{"formula": "diamond cubic Si", "sg": "Fd-3m", "case": "Bi on Si's site next to a vacancy of Si, charge +1, spin 1, about Cs symmetry, nucleus: Si with 4 Si at 2.36 Å, 5.92 Å from the atom with the most spin, mean of 2 alike", "xc": "DD-PBE0 on HSE06 geometries", "remark": "the ground state is unsure", "∫(ρ↑ − ρ↓) dV over the atom's Voronoi cell [electrons]": 0.017}